| crystal | symmetry | theory | result |
|---|---|---|---|
| YAuSe2 | Pc | DFT-r2SCAN | average partial charge on yttrium by Bader partitioning 1.93 e; average partial charge on gold by Bader partitioning -0.15 e; average partial charge on selenium by Bader partitioning -0.89 e |
| Rb3Cu2InF9 | C2/m | r2SCAN+U | average partial charge on rubidium by Bader partitioning 0.90 e; average partial charge on copper by Bader partitioning 1.14 e; average partial charge on indium by Bader partitioning 2.15 e; average partial charge on fluorine by Bader partitioning -0.79 e |
| Y4PtIn12 | Im-3m | DFT-r2SCAN | average partial charge on yttrium by Bader partitioning 1.51 e; average partial charge on platinum by Bader partitioning -1.26 e; average partial charge on indium by Bader partitioning -0.40 e |
| CaMg3GeN4 | I4_1/a | DFT-r2SCAN | average partial charge on calcium by Bader partitioning 1.51 e; average partial charge on magnesium by Bader partitioning 1.68 e; average partial charge on germanium by Bader partitioning 1.94 e; average partial charge on nitrogen by Bader partitioning -2.12 e |
| Pu2Rh3Si | R-3m | DFT-r2SCAN | average partial charge on plutonium by Bader partitioning 1.17 e; average partial charge on rhodium by Bader partitioning -0.85 e; average partial charge on silicon by Bader partitioning 0.22 e |
| OsOBr2 | Immm | r2SCAN+rVV10 | average partial charge on osmium by Bader partitioning 1.51 e; average partial charge on oxygen by Bader partitioning -0.94 e; average partial charge on bromine by Bader partitioning -0.28 e |
| LaPd5Ga2 | Immm | DFT-r2SCAN | average partial charge on lanthanum by Bader partitioning 1.63 e; average partial charge on palladium by Bader partitioning -0.49 e; average partial charge on gallium by Bader partitioning 0.42 e |
| La4PtTeSe2 | P2/m | r2SCAN+rVV10 | average partial charge on lanthanum by Bader partitioning 1.57 e; average partial charge on platinum by Bader partitioning -1.97 e; average partial charge on tellurium by Bader partitioning -1.39 e; average partial charge on selenium by Bader partitioning -1.45 e |
| NiPtGa | Pnma | DFT-r2SCAN | average partial charge on nickel by Bader partitioning 0.04 e; average partial charge on platinum by Bader partitioning -0.72 e; average partial charge on gallium by Bader partitioning 0.68 e |
| Pd6Ag3Sb | P21/m | DFT-r2SCAN | average partial charge on palladium by Bader partitioning -0.17 e; average partial charge on silver by Bader partitioning 0.11 e; average partial charge on antimony by Bader partitioning 0.70 e |
| BaFe2Nb2(PO4)6 | P2_1/c | r2SCAN+U | average partial charge on barium by Bader partitioning 1.71 e; average partial charge on iron by Bader partitioning 2.10 e; average partial charge on niobium by Bader partitioning 3.03 e; average partial charge on phosphorus by Bader partitioning 3.91 e; average partial charge on oxygen by Bader partitioning -1.48 e |
| La2Ir4Sn3Ge | P-4m2 | DFT-r2SCAN | average partial charge on lanthanum by Bader partitioning 1.65 e; average partial charge on iridium by Bader partitioning -1.25 e; average partial charge on tin by Bader partitioning 0.52 e; average partial charge on germanium by Bader partitioning 0.16 e |
| Ag6Au5In | Immm | DFT-r2SCAN | average partial charge on silver by Bader partitioning 0.14 e; average partial charge on gold by Bader partitioning -0.31 e; average partial charge on indium by Bader partitioning 0.67 e |
| CaMg2 | Fd-3m | DFT-r2SCAN | average partial charge on calcium by Bader partitioning 1.25 e; average partial charge on magnesium by Bader partitioning -0.63 e |
| HfCrGa2 | Pnma | DFT-r2SCAN | average partial charge on hafnium by Bader partitioning 1.34 e; average partial charge on chromium by Bader partitioning 0.27 e; average partial charge on gallium by Bader partitioning -0.80 e |
| Ba9Ge3N2 | P-3m1 | DFT-r2SCAN | average partial charge on barium by Bader partitioning 1.11 e; average partial charge on germanium by Bader partitioning -2.14 e; average partial charge on nitrogen by Bader partitioning -1.77 e |